r²SCAN predicts that glassy La2O3/MgO/B2O3-doped SiO2 (13.4 mol% La2O3, 5.8 mol% MgO and 2.9 mol% B2O3) (remark: a learned potential made the glass) has a low-frequency dielectric constant of 8.011.